{"formula": "ordered Ge0.5Si0.5O2", "sg": "Cmmm, orthorhombic", "xc": "HSE", "calculated band gap Eg [eV]": 4.88}